Computed values

Compound  Symmetry  System  Functional  Remark  Result
YbPt5  P6/mmm  under uniaxial strain of +1.6% in the [0001] direction  MACE-MPA-0 (machine-learned potential)  -  energy relative to the unstrained cell 3.467 meV/atom; uniaxial stress, positive in tension 3.763 GPa
hexagonal WSi2  P6_222  +1.6% strain along the [1-100] axis, no transverse cell relaxation  PET-MAD-S 1.6 (machine-learned potential)  -  energy relative to the unstrained cell 4.461 meV/atom; uniaxial stress, positive in tension 6.486 GPa
CdZn2O3  P3m1  (10-10)-plane biaxial strain: +1.5%  GGA-PBEsol  -  energy relative to the unstrained cell 2.598 meV/atom; mean in-plane stress, positive in tension 2.409 GPa
perovskite LaTiO3  Pnma  under uniaxial strain of -1.6% in the [001] direction  PET-OMAD-S (machine-learned potential)  -  energy relative to the unstrained cell 1.440 meV/atom; uniaxial stress, positive in tension -2.455 GPa
MnNi2  P2_1/m  under uniaxial strain of -1.5% in the [100] direction  r²SCAN  -  energy relative to the unstrained cell 1.209 meV/atom; uniaxial stress, positive in tension -2.820 GPa
Pt3AuPd2Cu6  I4mm  +3% biaxial strain in the (100) plane  EAM (force field)  -  energy relative to the unstrained cell 7.807 meV/atom; mean in-plane stress, positive in tension 2.874 GPa
Te2Se  R3m  +1.2% biaxial strain in the (0001) plane  PET-OMat-S+D3(BJ) (machine-learned potential)  -  energy relative to the unstrained cell 2.093 meV/atom; mean in-plane stress, positive in tension 0.937 GPa
Mg3BN3  P4/mmm  under uniaxial strain of +1% in the [001] direction  PET-OMat-S (machine-learned potential)  -  energy relative to the unstrained cell 0.680 meV/atom; uniaxial stress, positive in tension 2.007 GPa
Co3Pt3Cu  Cm  applied [001]–[010] shear of +4.5%  PET-OMat-S (machine-learned potential)  -  energy relative to the unstrained cell 9.028 meV/atom; shear stress 4.807 GPa
BaZnSb2  P4/nmm  +2.4% biaxial strain in the (001) plane  GGA-PBEsol  -  energy relative to the unstrained cell 9.089 meV/atom; mean in-plane stress, positive in tension 2.011 GPa
In2Ga3As2Sb3  R3m  (0001)-plane biaxial strain: +0.8%  GAM  -  energy relative to the unstrained cell 0.902 meV/atom; mean in-plane stress, positive in tension 0.681 GPa
Cu2HgSnS4  I-42m  under uniaxial strain of -1.5% in the [100] direction  PET-OMAD-S (machine-learned potential)  -  energy relative to the unstrained cell 0.480 meV/atom; uniaxial stress, positive in tension -0.484 GPa
AgZn5  Cmmm  -1.2% biaxial strain in the (001) plane  GGA-PBEsol  doubtful  energy relative to the unstrained cell 2.373 meV/atom
VFeIrNi  Pmmm  (001)-plane biaxial strain: -0.5%  MACE-MPA-0 (machine-learned potential)  -  energy relative to the unstrained cell 0.691 meV/atom; mean in-plane stress, positive in tension -1.789 GPa
Pb2BiTaO6  C2/m  (100)-plane biaxial strain: -2%  MACE-MPA-0 (machine-learned potential)  -  energy relative to the unstrained cell 8.811 meV/atom; mean in-plane stress, positive in tension -4.679 GPa
CH7N7O4  Pc  +0.75% biaxial strain in the (001) plane  rVV10  -  energy relative to the unstrained cell 0.058 meV/atom; mean in-plane stress, positive in tension 0.132 GPa
InGa2Al3As6  P3m1  +0.8% uniaxial strain along [11-20]  MACE-MPA-0+D3(BJ) (machine-learned potential)  -  energy relative to the unstrained cell 0.402 meV/atom; uniaxial stress, positive in tension 0.674 GPa
ReSTe  F-43m  (111)-plane biaxial strain: +3%  GGA-PBEsol  -  energy relative to the unstrained cell 17.42 meV/atom; mean in-plane stress, positive in tension 4.250 GPa
delafossite AgInO2  R-3m  applied [11-20]–[0001] shear of +2.4%  GGA-PBEsol  -  energy relative to the unstrained cell 0.282 meV/atom; shear stress 0.271 GPa
C3H9ClSi  P21/m  +5.4% shear strain between [001] and [010]  PET-MAD-S 1.6+D3(BJ) (machine-learned potential)  -  energy relative to the unstrained cell 0.355 meV/atom; shear stress 0.171 GPa
MoWPt4  C2/m  (100)-plane biaxial strain: +0.8%  EAM (force field)  -  energy relative to the unstrained cell 1.477 meV/atom; mean in-plane stress, positive in tension 1.838 GPa
willemite-II Si3N4  -  (001)-plane biaxial strain: +0.5%  GFN1-xTB (tight binding)  -  energy relative to the unstrained cell 0.488 meV/atom; mean in-plane stress, positive in tension 1.498 GPa
ZrTiSi4  P-1  +1.5% shear strain between [100] and [010]  PET-OMAD-S (machine-learned potential)  -  energy relative to the unstrained cell 0.755 meV/atom; shear stress 1.048 GPa
Mg3Hg2SeTe4  R3m  (0001)-plane biaxial strain: +2%  MACE-MPA-0+D3(BJ) (machine-learned potential)  -  energy relative to the unstrained cell 5.908 meV/atom; mean in-plane stress, positive in tension 1.408 GPa